The reaction O-Si(OEt)3* + N2H4 → O-Si(OEt)2(NHNH2)* + EtOH (co-reactant's ligand exchange; following O-H* + Si(OEt)4 → O-Si(OEt)3* + EtOH; the grafted Si is bonded to one O of the surface) on α-cristobalite SiO2(101) with 4.9 single silanols per nm² (1.63 nm² cell) was studied in transition-state theory on r2SCAN+rVV10 (remark: this method missed its lab check on barriers; a higher saddle may lie on the way; the products lie above the transition state), where its log10 of the rate constant (s⁻¹) for reaction from the adsorbed state at 400 °C equals 2.1.